First-principles data

Task: estimate the HSE06 result for zinc at the lanthanum position in A-La2O3 (spin-3/2 defect with charge +2 in a roughly C_3v configuration) (remark: a lower, rearranged state exists; the ground state is unsure).
Answer: N↑ − N↓ summed over all La atoms -0.02 electrons, N↑ − N↓ summed over all O atoms 3.03 electrons and N↑ − N↓ summed over all Zn atoms -0.01 electrons